Computed values

NiO6SSr (#149) by HSE06 → K_0 136 GPa
lithium zinc phosphide (#186) by PET-OMat-S (machine-learned potential) → K_0 57 GPa
I4InY (#12) by rVV10 → K_0 14 GPa
Al3PtTi2 (#65) by EAM (force field) (remark: doubtful: it relaxed to a cell whose proportions differ from the given one's by over 8%) → K_0 108 GPa